Simulation summary

Within PBEsol, Ga₃Al₃P₄As₂ (#25) (+2% uniaxial strain along [010], other dimensions held) is found to have a ΔE vs. the undeformed cell of 3.868 meV per atom and a uniaxial stress (+ tensile, − compressive) of 2.870 GPa.